Calculated properties

Formula	Symmetry	Case	Theory	Remark	Substitution energy E_sub [eV]
minium (Pb3O4)	-	Ag substituting for Pb (3-fold site), substitution level 1/12	N12	doubtful: it includes the strain energy of another functional's geometry	3.21
Heusler NbRu2Al	-	Mg substituting for Al, substitution level 1/8	r2SCAN	-	1.69
CoPd2Al3	P4/mmm	Fe substituting for Co, substitution level 1/4	r²SCAN+rVV10	doubtful	0.54
braggite PdPt3S4	-	P substituting for S, substitution level 1/16	LDA	doubtful: it includes the strain energy of another functional's geometry	0.69
Hf2NiAsP	P6_3/mmc	Pt substituting for Ni, substitution level 1/6	PBEsol	-	0.51
ordered Sn0.25Ge0.75O2	P2/m	Ga substituting for Sn, substitution level 1/4	r²SCAN+D3(BJ)	-	0.99
FeCoNi4S8	I-4m2	N substituting for S (next to 1 Co and 3 Ni), substitution level 1/16	PET-OMat-S (machine-learned potential)	-	2.33
Ca5MgGa2	Fmmm	Sr substituting for Ca (14-fold site), substitution level 1/20	r²SCAN+SOC	doubtful: it includes the strain energy of another functional's geometry	0.21